* In3Al2P5 (R3m): PBE+D3(BJ) hole mass (harmonic mean over directions) 0.223 m_e
* Cu2InGaO4 (C2/m), at 5 GPa: AM05 (remark: doubtful) hole mass (harmonic mean over directions) 2.669 m_e
* AsNbO₄ (P1̄): DFT-LDA hole mass (harmonic mean over directions) 1.988 m_e
* Y2Al5BN8 (P3m1), at 6 GPa: DFT (PBE) hole mass (harmonic mean over directions) 0.855 m_e
* Tl₃TaSe₄ (I4̄3m): DFT (PBE) (remark: doubtful) hole mass (harmonic mean over directions) 0.806 m_e
* ordered Ge₀.₅Si₀.₅O₂ (P2₁), P = 3 GPa: DFT (PBEsol) hole mass (harmonic mean over directions) 2.181 m_e
* ordered W₀.₅Mo₀.₅S₀.₂₅Se₁.₇₅ (Pm): DFT-LDA hole mass (harmonic mean over directions) 0.911 m_e
* KLaTi2O6 (I-42m): r2SCAN meta-GGA (remark: doubtful) hole mass (harmonic mean over directions) 1.271 m_e
* YNbO₄ (P2₁), biaxially strained by -3% in the (001) plane: DFT (PBEsol) hole mass (harmonic mean over directions) 1.696 m_e, energy relative to the unstrained cell 23.00 meV/atom, mean in-plane stress, positive in tension -10.31 GPa
* forsterite (Mg2SiO4) (Pnma), -3% uniaxial strain along [100]: DFT (PBEsol) hole mass (harmonic mean over directions) 1.984 m_e, energy relative to the unstrained cell 5.307 meV/atom, uniaxial stress, positive in tension -5.222 GPa
* ordered Hf₀.₂₅Ti₀.₇₅O₂ (Cmmm): DFT (PBE) hole mass (harmonic mean over directions) 2.688 m_e
* Tl₂SeBr₆ (Fm3̄m): DFT-LDA (remark: doubtful) hole mass (harmonic mean over directions) 1.107 m_e